RbMgNpTe3 (space group Cmcm); r2SCAN+rVV10; bandgap calculated with spin–orbit coupling (SOC): 0.82 eV
TiPtSi (space group F-43m); HSE06 with spin–orbit coupling; intrinsic Seebeck coefficient at 900 K with DOS scattering: -533 μV/K
monolayer MoTe2 on Ag(100); r2SCAN+rVV10; change in E_vac after adding the 2D layer: -0.103 eV
sulvanite-type Cu3VSe4(110) on orthorhombic perovskite KNbO3(010); r2SCAN+rVV10; work of separation: 0.66 J m-2; interface dipole: 1.47 eV